Calculated properties

Calculations on WAs2 [C2/m] with GGA-PBE yield a minimum atomic pair distance r<sub>min</sub> of 2.471 Å.